Simulation summary

| compound | symmetry | system | theory | remark | result |
|---|---|---|---|---|---|
| bond-breaking step HCOOH* → CHOH* + O* on iodine-precovered molybdenum (110), 5.3 I nm⁻² | - | 1.12 nm² surface supercell | harmonic transition-state theory on RPBE//rev-vdW-DF2 | the reactant is unbound in this method, so this means little | log10 of the forward rate constant in s⁻¹ at 200 °C 13.0; log10 of the forward rate constant in s⁻¹ at 300 °C 13.1; log10 of the forward rate constant in s⁻¹ at 400 °C 13.1 |
| α-cristobalite SiO2(101) with 4.9 single silanols per nm² | - | band of the bend of CH bonded to two C and O (2 modes per cell) at the reacting site after the step O-HfCl3* + iPrOH → O-HfCl2(OiPr)* + HCl (earlier: HfCl4 binds at O-H and loses Cl as HCl), 1.6 nm² cell | rev-vdW-DF2 | such values missed their lab check in r2SCAN+rVV10; the product may have lower forms | ω_harm (intensity-weighted mean) 1313 1/cm |
| theta-Al2O3 | C2/m | N_{O}-Si_{Al} pair, charge +1, at a 3-fold site of O, C1 symmetry, atom: the defect's N, with 1 Si and 2 Al as neighbours | r2SCAN | - | largest principal self-force constant with all other atoms frozen 33.7 eV/Å²; on-site force constant along the intermediate principal axis (all other atoms fixed) 23.1 eV/Å²; on-site force constant along the softest direction (all other atoms fixed) 9.21 eV/Å² |
| amorphous InGaZnO4 of low density (5.53 g/cm³) | - | Ga atom (with a share of the trapped electrons; neighbours O at 1.87, 1.91 and 1.92 Å; nearest metal Zn at 2.49 Å; 1.89 Å from the defect) at an O vacancy holding one H (charge -1; as H on metal; the missing O was bonded to 1 Ga and 2 Zn; nearest metals Zn at 1.2 Å, Zn at 1.8 Å, Ga at 1.9 Å, Zn at 3.3 Å and Ga at 3.8 Å) | HSE06 ΔSCF on r2SCAN geometries | not checked against measurements; a learned potential made the glass; it may ionize in a larger cell; metals trap two of the electrons, and in HSE06 such forms are almost never as stable as charge +1; without the cell's charged background, about 0.2 eV higher per unit of positive charge | Ga 2p BE shift vs. mean Ga BE of the defect-free film -1.29 eV |
| amorphous HfO2 with 6.7 OH per 100 Å², then with 6.7 OH per 100 Å² replaced by Br | - | recoil ejection of HfBr2 from the surface, kick along the outward surface normal applied to HfBr2 as a unit, 2 Hf-O and 1 Hf-Br surface bonds, Hf 2.07 Å beneath the topmost atom, 1.19 nm² supercell, T = 0 K | r2SCAN molecular dynamics | not checked against measurements; it probably comes clear as an ion, and the cost of making it neutral is counted; may be off, as the trajectory didn't conserve energy well; the fragment may still share charge with the slab where its flight was stopped; a learned potential made the glass; the threshold for a recoil of one of its atoms alone could be quite different | threshold energy for recoil ejection of Hf in the form of HfBr3O 11.2 eV |
| amorphous oxide of Ga and Zn in the atomic ratio 1:5 | - | Zn atom (bonded to 4 O; 2.45 Å from the defect) at interstitial H (charge +1; as a hydroxyl; nearest metals Zn at 2.4 Å, Zn at 2.5 Å, Zn at 2.6 Å, Zn at 2.8 Å and Zn at 2.8 Å) | r2SCAN | such values missed their lab check; a learned potential made the glass | ⁶⁷Zn quadrupole coupling C_Q (eQV_zz/h) 17.2 MHz; ηQ 0.73 |
| Ru | P63/mmc | cleavage along a (0001) plane doped with Mo at Ru sites, Γ_Mo = 3.95 nm⁻² (1 per 4 primitive 2D cells), cell charge q = 0, cleaved between atomic planes spaced by 2.13 Å | r2SCAN | not checked against measurements | relaxed work of separation W_sep (both surfaces combined) 5.76 J m-2 |
| Al2SbAs | P-4m2 | Gd on Al's site, an ordered alloy | DD-RSH-CAM | - | sole stable charge state 0.00 e |
| conversion of adsorbed Hf(NH)F4 to adsorbed Hf(HF)NF3 on the Hf/N-terminated HfN(100) surface | - | - | r2SCAN+rVV10//rev-vdW-DF2 | this method puts whole depositions too far uphill | reaction energy E_rxn, non-interacting separate adsorbates 2.80 eV |
| MgO | - | N_{O}-Ti_{Mg} pair, charge +2, spin 1/2, about C2v symmetry, nucleus: O with 1 Ti at 1.98 Å and 5 Mg at 2.14 to 2.28 Å, 2.81 Å from the atom with the most spin, mean of 4 alike | r2SCAN on HSE06 geometries | in a test radical the isotropic part was over 25% off the all-electron value | ¹⁷O isotropic hyperfine coupling constant -3.41 MHz; anisotropic part b of the ¹⁷O hyperfine interaction (A∥ = a_iso + 2b) -3.98 MHz |
| 4H-SiC(0001)–H (one H per topmost Si) after I substitution at 3.1 sites per nm² | - | surface unit cell of 0.98 nm² | r2SCAN+rVV10 | on the hexagonally stacked one of this polytype's two terraces | no. of broken back bonds (whole cell) 0 |
| Si | - | S_{Si}-Zn_{Si} pair, net spin moment: 1 μB for charge +1, 0 μB for charge 0 | HSE06 | such energies were too low in their lab check | vertical photoluminescence energy for electron capture at charge +1 0.96 eV; vertical photoionisation energy for hole release from charge state +1 0.18 eV |
| AlN | - | Al_{N} center, net spin moment: 1 μB for charge -1, 0 μB for charge -2 | HSE06 | - | (-2/-1) defect level above the top of the valence band 4.67 eV; (-2/-1) defect level below the bottom of the conduction band 0.93 eV |
| model of the nitrided SiO2–4H-SiC(11-20) interface | - | interstitial H (charge -1; 2.4 Å into the amorphous SiO2 from the interface; nearest its centre are H at 0.0 Å, Si at 1.4 Å and Si at 2.2 Å) in a stack | PBEsol on HSE06 geometries | atoms' shifts narrowly missed their lab check; one small model of the interface | defect-induced initial-state ΔEB(Si 2p) for one atom at a distance of 3.7 Å from the defect center -0.37 eV; change in Si 2p binding energy on introducing the defect (initial-state model, single atom, lower in value of 2 kinds of site 3.8 Å from the defect centre) -0.25 eV; defect-induced chemical shift of the silicon 2p binding energy (initial state, one atom, higher-valued of 2 environments at 3.8 Å from the defect centre) -0.14 eV |
| slab model of the orthorhombic Pca21 HfO2 (010) surface (free-standing, 6 cation layers) | - | polarization along c, 2×1 supercell of 53 Å², unpassivated, 2 Gd on Hf sites plus 1 V_O, dopants in the central layers | r2SCAN+rVV10 | not checked against measurements; includes the doped film's leaving its phase | E_sol vs. Gd2O3 (bixbyite, consumed) and HfO2 (monoclinic, released) -0.454 eV per Gd |
| RuSi | Pm-3m | under uniaxial compression along [110], all other stress components relaxed | r2SCAN | run without spin, though a magnetic state lies lower at the highest stress; past the first instability in r2SCAN | interatomic distance of the Ru-Ru neighbours stretched most by the load at 10% strain in compression 3.006 Å; interatomic distance of the Ru-Ru neighbours stretched most by the load at 12% strain in compression 3.065 Å; interatomic distance of the Ru-Ru neighbours stretched most by the load at 12.9% strain in compression 3.101 Å; interatomic distance of the Ru-Ru neighbours stretched most by the load at 14% strain in compression 3.148 Å; interatomic distance of the Ru-Ru neighbours stretched most by the load at 16% strain in compression 3.245 Å |
| MgZnO2 (Pmc21) with Al on 3.12% of the Mg sites (6.6×10²⁰ cm⁻³) | - | ordered alloy, periodic array of neutral dopants, at the undoped r2SCAN lattice, no spin-orbit coupling | r2SCAN | the same calculation in HSE06 missed its lab check | calculated ΔEg on doping (host-like band edges) -0.044 eV |
| bare (0001) β-Si3N4 | - | B atom (bonded to 4 H and B; 1.8 Å above the adsorbate-free surface's top heavy atom) of intact adsorbed B2H6, coverage = 0.67/nm2 | HSE06 ΔSCF on r2SCAN+rVV10 geometries | its lab check passed, but had no case like this; the surface is metastable, as it has a lower form; at best metastable, as a reacted form is lower | BE(B 1s) relative to E_vac of the surface prior to adsorption (single-line experimental calibration) 196.84 eV |
| ligand dissociation step on Ir(100) (BHOC(CF3)(CHC(CF3)(O))* → hfac* + BH*) | - | hfac: hexafluoroacetylacetonate | RPBE//rev-vdW-DF2 | - | barrier height from the adsorbed reactant to the transition state 0.65 eV |
| ZrSiO4 | I41/amd | La_{Zr}-N_{O} pair, charge +1, spin 1/2, about C1 symmetry, nucleus: N with 1 O at 1.37 Å, 1 Si at 1.81 Å, 1 Zr at 2.26 Å and 1 La at 2.64 Å, part of the defect and with the most spin | r2SCAN on HSE06 geometries | a lower, rearranged state exists; in a test radical the isotropic part was over 25% off the all-electron value | isotropic hyperfine parameter A_iso of ¹⁴N 57.6 MHz; ¹⁴N anisotropic hyperfine constant b (A∥ = a + 2b) 36.3 MHz |
| GaN | - | Li_{Ga}-Zn_{Ga} pair, lowest-energy structure taken separately for each charge | DD-r2SCAN | the pair may not be bound; not checked against measurements | lowest principal value of the force dipole tensor at defect charge q = -2, Fermi level at the top of the valence band (positive when it dilates the crystal) 3.0 eV; second-largest principal value of the elastic dipole tensor Pij at q = -2 with the Fermi level at the valence band edge (positive sign for expansion) 4.9 eV; largest elastic dipole eigenvalue at charge -2, Fermi energy at the valence-band maximum (positive if the lattice expands) 8.8 eV |
| the reaction SiH4* → SiH3* + H* on Ni/Si-terminated NiSi(111) precovered with 0.6 iPr-dad per nm² | - | 1.54 nm² cell, iPr-dad: 1,4-diisopropyl-1,4-diazabutadiene | RPBE//rev-vdW-DF2 | the clean surface's cell may differ in width; the clean surface's value is doubtful; it binds differently on the clean surface | ETS(covered) − ETS(clean), both relative to the gas phase 0.06 eV |
| monoclinic ZrO2 | - | N_{O}-Si_{Zr} pair, charge 0, spin 1/2, on the O site with 4 Zr at a mean 2.21 Å, about C1 symmetry, nucleus: Zr with 6 O at 2.03 to 2.26 Å and 1 N at 2.46 Å, 2.46 Å from the atom with the most spin | r2SCAN on HSE06 geometries | this charge is never the stable one; the isotropic part is numerically unsure by about 3 MHz; the isotropic part lacks core polarization; in a test radical the isotropic part was over 25% off the all-electron value | ⁹¹Zr isotropic hyperfine coupling constant -3.13 MHz |
| non-crystalline In–Ga–Zn oxide with [In]:[Ga]:[Zn] = 2:3:1 | - | O atom (bonded to 1 In, 1 Ga and 1 Zn at 1.89 to 2.11 Å), pristine, quenched model 6 | r2SCAN | such values missed their lab check; a learned potential made the glass | ¹⁷O quadrupolar coupling constant C_Q 4.82 MHz; ηQ 0.36 |
| gas-phase reaction BHCl2 + H2 → BH2Cl + HCl | - | - | ωB97X-D3(BJ) | - | ΔS of reaction at 1 bar and 298 K 22.5 J/(mol K); ΔZPE of reaction 7.8 kJ/mol |
| the reaction H2O* + Br* → HBr* + OH* on Mo/Si-terminated tetragonal MoSi2(110) | - | - | rev-vdW-DF2 | - | r(O···H) of the scissile bond in the transition structure 2.79 Å; dTS(H-Br), forming bond 1.45 Å; imaginary frequency of the transition state (magnitude, rigid slab) 132 1/cm; net Bader charge on the adsorbate in the activated complex -0.78 e; ΔZPE‡ (forward) -0.11 eV |